DFT results

TaNiRhZn (I-4m2) was studied in DFT-LDA, where its volume equals 13 Å³/atom.
Within r2SCAN meta-GGA, Cu2GeS3 (Imm2) is found to have a volume of 18 Å³/atom.
Within PET-MAD-S 1.6 (machine-learned potential), tetragonal Br1 Cl1 F2 Rb1 Sc1 (No. 139) is found to have a volume of 24 Å³/atom.
trigonal Al2 As2 In1 Sb1 (No. 156) was studied in PET-OMAD-S (machine-learned potential), where its volume equals 27 Å³/atom.